{"compound": "Sr2AuAg", "space_group": "#123", "method": "HISS", "elastic modulus C13 [GPa]": 19.38, "elastic modulus C33 [GPa]": 46.61, "elastic modulus C44 [GPa]": 14.69, "Poisson's ratio from the Hill-averaged bulk and shear moduli": 0.280, "longitudinal sound velocity v_l (polycrystalline) [km s⁻¹]": 2.765, "shear sound speed (polycrystalline) [km s⁻¹]": 1.527}
{"compound": "ordered In0.8Ga0.2P", "space_group": "#82", "method": "DFT-PBEsol", "elastic modulus C13 [GPa]": 54.37, "elastic modulus C33 [GPa]": 101.5, "elastic modulus C44 [GPa]": 46.93, "Poisson's ratio from the Hill-averaged bulk and shear moduli": 0.283, "calculated Vickers hardness (empirical relation) [GPa]": 5.361, "longitudinal sound velocity v_l (polycrystalline) [km s⁻¹]": 5.002}